{"formula": "reaction Ru(PhEt)(chd)* → Ru(cyclo[C(CHCH3)CHCHCHCHCH])(chd)* + H* on Ru(0001)", "case": "PhEt: ethylbenzene, chd: 1,3-cyclohexadiene", "xc": "harmonic transition-state theory on rev-vdW-DF2", "remark": "this method missed its lab check on barriers", "log10 kf(200 °C) in s⁻¹": 11.3, "log10 kf(300 °C) in s⁻¹": 11.7, "log10 kf(400 °C) in s⁻¹": 12.0, "lg(k_rev/s⁻¹) at 300 °C, site-normalised, unit coverages": -12.4, "log10 γ at 300 °C, γ = reaction probability per gas-surface collision": 0.0}
{"formula": "Cl⁻ + In(OH)2⁺ ion-pair channel of gas-phase InCl(OH)2 under electron impact", "xc": "B2GP-PLYP-D3(BJ)//ωB97X-D3(BJ)", "remark": "not checked against measurements", "thermochemical threshold at 0 K [eV]": 7.91}
{"formula": "Rh", "sg": "No. 225", "case": "P = 8 GPa, hydrostatic and constant", "xc": "RPBE", "lattice constant a [angstrom]": 3.814, "lab value": "Rh (fcc, Fm-3m) at ambient pressure: a = 3.796 Å (293 K)"}
{"formula": "polar orthorhombic (Pca21) HfO2", "case": "(111) film at 0% biaxial strain", "xc": "DFT-LDA", "remark": "not checked against measurements", "mean static relative permittivity at constant strain": 21.1, "clamped out-of-plane dielectric constant of the film (static)": 21.2, "average ion-clamped dielectric constant ε∞": 5.16, "clamped static relative permittivity along a (long axis)": 19.0, "ε22(0), electronic plus ionic, at fixed strain": 23.5, "clamped static relative permittivity along the polar axis c": 20.8}